Calculated properties

Within HSE06 ΔSCF on HSE06+D3(BJ) geometries, an O atom (bonded to 2 Si at 1.62 to 1.63 Å with an angle of 124°; 6.4 Å into the amorphous SiO2 from the interface) in a stack of amorphous SiO2/monolayer MoS2 stack (remark: atoms' shifts narrowly missed their lab check; one small model of the interface) is found to have an O 1s BE shift (reference: mean peak position inside the amorphous SiO2 film) of -0.04 eV.
Cu(111) with adsorbed CHCHCHCO was studied in optB88-vdW//rev-vdW-DF2 (remark: the same calculation in rev-vdW-DF2 missed its lab check), where its formation energy relative to CH4(g), H2O(g) and H2(g) equals 6.30 eV.